Crystal; Symmetry; Case; Method; Electron work function [eV]
GaRh₂V (100) surface; I4/mmm; t_film = 5.9 Å; r2SCAN; 4.49